DFT results

formula; symmetry; system; theory; remark; result
TiC(001)/P4mm-PbZr0.5Ti0.5O3(001)/TiC(001) capacitor under short-circuit boundary conditions; -; 16 cation planes thick, ending in (Zr,Ti)O2 below and PbO above, ordered alloy, rock-salt TiC strained to fit the film, abrupt single-domain model, polarized away from the top interface; TASK on r²SCAN+rVV10 geometries; "the same calculation in HSE06 missed its lab check; the electrode is strained by up to 7.7%; carriers spilled into the film in r2SCAN+rVV10, so barriers and fields reflect a pinned band edge, not the interface"; "electron barrier (interface that the polarization points away from) 1.80 eV; electron barrier (interface that the polarization points toward) 0.03 eV; hole barrier (interface that the polarization points away from) 1.63 eV; hole barrier (interface that the polarization points toward) 3.41 eV"
NiSi2; Fm-3m; Zn on Ni's site; optB86b-vdW on r²SCAN geometries; not checked against measurements; solution energy (against bulk Zn and bulk Ni) 2.96 eV
H_i in a-In-Sn-O (In:Sn = 1:1); -; site-averaged; HSE06 (relaxed in HSE06); "a learned potential made the glass; not checked against measurements; the RPA puts such levels lower in energy"; transition level below conduction band (+1/-1, counting only the hydride at -1) -1.46 eV
α-cristobalite SiO2(101) slab with single (Q3) silanols at a coverage of 4.9 nm⁻²; -; "C atom (in C8H19HfN2; bonded to 2 H, N and C; one of 3 alike) of the adsorbed product of the step O-Hf(NEt2)3* → O-Hf(NEt2)(NEtCHMe)* + HNEt2 (earlier: Hf(NEt2)4 binds at O-H and loses NEt2 as HNEt2), 0.61 nm⁻² coverage"; HSE06 ΔSCF on r²SCAN+rVV10 geometries; "not checked against measurements; the product may have lower forms"; core-level C 1s binding-energy shift (relative to C bonded to 2 H, N and C in gaseous Hf(NEt2)4, a mean over 8 such atoms) -0.06 eV
interstitial S atom beneath the Ta(110) surface; -; 1.6 S/nm², most stable site at depth ≤ 2.15 Å; r²SCAN+rVV10 on rescaled rev-vdW-DF2 geometries; "the same calculation in rev-vdW-DF2 missed its lab check on pure metals; a host atom moved far off its site"; "absorption energy (S taken from gaseous H2S minus H2, negative if exothermic) -0.59 eV; energy relative to S on the surface 3.09 eV"
the transition state of the gas-phase protolysis CrO2Cl2 + CH3CH(CH3)OH → CrO2(CH3CH(CH3)O)Cl + HCl; -; singlet path; ωB97X-D3(BJ); -; "magnitude of the imaginary frequency 779 cm-1; total Hirshfeld charge on the first reactant's atoms -0.14 e"
amorphous Si3N4 with 4.3 NH2 and 4.3 NH per nm²; -; "C atom (in a molecule with no bond to the surface; bonded to 3 H and O) of intact adsorbed MeOH, coverage 0.86 per nm²"; r²SCAN ΔSCF on r²SCAN+rVV10 geometries; "not checked against measurements; one small patch, and a learned potential made the glass; the surface is metastable, as it has a lower form"; "core-level C 1s binding-energy shift (relative to C bonded to 3 H and O in gaseous MeOH) -1.88 eV; initial-state part of the C 1s shift (relative to C bonded to 3 H and O in gaseous MeOH) -0.48 eV; final-state (screening) part of the C 1s shift (relative to C bonded to 3 H and O in gaseous MeOH) -1.40 eV"
a-Ga-Zn-O (cation ratio Ga:Zn = 5:1); -; O atom (bonded to 3 Ga at 1.82 to 2.00 Å), defect-free quenched configuration #3; r2SCAN; "such values missed their lab check; a learned potential made the glass"; "quadrupole coupling C_Q of ¹⁷O 3.57 MHz; field-gradient asymmetry η 0.36"